[r2SCAN] Ti3Mo2Si3 (Amm2): density = 5.91 g/cm³, energy above competing phases = 93 meV/atom, cohesive energy = 5.53 eV/atom, states at Fermi level = 0.58 per eV per atom